Simulation summary

Crystal  Case  Method  Remark  avg. effective CN of Lu  Average bond length around lutetium [angstrom]  Average q_Bader(Lu) [e]  Mean change of the bond vectors well away from the dopants [angstrom]
a free-standing (0001) film of 7 cation layers cut from wurtzite (P63mc) AlN  2×2 cell, with 3 × (OH⁻ added on the positive face and H⁺ added on the negative face), doped with 1 Lu for Al per 33 Å² cell, dopants in the middle layers  r2SCAN+rVV10  not checked against measurements  4.0  2.088  1.80  0.01